DFT results

Within the study of a defect in HSE06 (with r2SCAN's lattice and size correction), As on Zr's site in Hf3ZrO8 (P1) is found to have a donor ionisation energy EC − ED calculated with HSE06 of 3.32 eV, a defect acceptor charge transition level (CTL) relative to EV from the HSE06 hybrid functional of 2.49 eV and a HSE06 energy separation between the deepest defect level and the nearest band edge of 2.49 eV.

In₂GeTe₄ (I4̄) was studied in HSEsol, where its magnetic moment equals 0.0 μB/atom.

Cd₂SeS (P4̄m2) was studied in r2SCAN, where its shallow-donor binding energy in the hydrogenic effective-mass approximation equals 19.3 meV, its effective donor Bohr radius aD equals 38.7 Å and its static dielectric constant for point-charge screening equals 9.6.

The (11-22) surface of Nb5Ge3C (P63/mcm) was studied in r2SCAN, where its vacuum work function equals 4.2 eV.

Within r2SCAN, Mo₅B₃ (I4/mcm) is found to have a density ρ of 9.05 g/cm³, a decomposition energy ΔEd (compound minus competing phases) of 24 meV/atom, an E_coh per atom of 6.21 eV/atom and a Fermi-level density of states of 0.48 per eV per atom.

Within r2SCAN+U, ScV2O6 (P1) is found to have a bulk elastic modulus of 87 GPa.

Within DD-r2SCANH with spin-orbit coupling, LiCu₂SbS₄ (I4̄2m) is found to have a calculated energy band gap of 1.0 eV.

Within r2SCAN, a (202̄1)-oriented surface of HfTi₃ (P6₃/mmc) is found to have a vacuum work function of 3.9 eV.